Computed values

diamond-cubic Ge (Fd-3m), O on Ge's site, at the measured lattice, charge -2, Cs symmetry by r2SCAN → average distance between the defect O and its 2 neighbouring Ge atoms in a supercell of 64 lattice sites sampled at a single k-point 1.827 Å, net spin magnetic moment 0 μ_B